First-principles data

Formula; System; Functional; d_min(N–B) at the defect [Å]
wurtzite gallium mononitride; B–N defect pair (B_Ga–Nᵢ), charge -1, Cs symmetry; RPBE at r2SCAN's lattice; 1.452